ordered Ga₀.₅Al₀.₅Sb [I-42d], (1 1 0) face, 13.0 Å thick layer by DFT-HSE06 -> mean distance to the closest neighbouring atom 2.651 Å, geometric slab thickness excluding atomic radii 11.44 Å, separation of the closest pair of atoms 2.631 Å
Tl2HgSiSe4 [I-42m], (001) surface, 13.4 Å film by DFT-r2SCAN -> mean distance to the closest neighbouring atom 2.586 Å, geometric slab thickness excluding atomic radii 13.01 Å, separation of the closest pair of atoms 2.253 Å
B₄PAsSb₂ [R3m], (11-20) face, 5.2 Å thick layer by DFT-r2SCAN -> mean distance to the closest neighbouring atom 2.023 Å, geometric slab thickness excluding atomic radii 4.265 Å, separation of the closest pair of atoms 1.810 Å
Ti₃GaC [C2/m], (1 1 0) face, 8.9 Å thick layer by DFT-r2SCAN -> mean distance to the closest neighbouring atom 2.133 Å, geometric slab thickness excluding atomic radii 8.037 Å, separation of the closest pair of atoms 1.970 Å
ScInSe2 [R3m], (11-20) surface, 3.8 Å film by DFT-HSE06 -> mean distance to the closest neighbouring atom 2.709 Å, geometric slab thickness excluding atomic radii 2.172 Å, separation of the closest pair of atoms 2.570 Å
elemental gallium, slab cut parallel to the (010) plane, ~12 Å thick, outermost Ga replaced by In by DFT-PBEsol -> mean distance to the closest neighbouring atom 2.719 Å, thickness between the outermost atoms 10.70 Å, nearest-neighbor distance between a substituted site and the rest of the film 3.122 Å
Mg₃RhCu₂ [P-3m1], (10-10) face, 3.8 Å thick layer by DFT-r2SCAN -> mean distance to the closest neighbouring atom 2.513 Å, geometric slab thickness excluding atomic radii 2.926 Å, separation of the closest pair of atoms 2.460 Å
ZrPd₅In₄ [P4/mmm], (1 0 1) face, 13.0 Å thick layer by DFT-PBEsol -> mean distance to the closest neighbouring atom 2.745 Å, geometric slab thickness excluding atomic radii 12.02 Å, separation of the closest pair of atoms 2.663 Å
Ni2AuInSb [P3m1], (11-20) surface, 4.2 Å film by DFT-r2SCAN -> mean distance to the closest neighbouring atom 2.548 Å, geometric slab thickness excluding atomic radii 2.635 Å, separation of the closest pair of atoms 2.492 Å
D019 trititanium aluminide, (10-10) face, 4.9 Å thick layer by DFT-r2SCAN -> mean distance to the closest neighbouring atom 2.638 Å, geometric slab thickness excluding atomic radii 3.159 Å, separation of the closest pair of atoms 2.566 Å
CuBiSF₂ [Cmcm], (1 1 0) face, 3.7 Å thick layer by DFT-HSE06 -> mean distance to the closest neighbouring atom 2.165 Å, geometric slab thickness excluding atomic radii 2.110 Å, separation of the closest pair of atoms 2.160 Å
CoPt₃ [R-3m], (10-10) face, 7.8 Å thick layer by DFT-PBEsol -> mean distance to the closest neighbouring atom 2.564 Å, geometric slab thickness excluding atomic radii 7.050 Å, separation of the closest pair of atoms 2.380 Å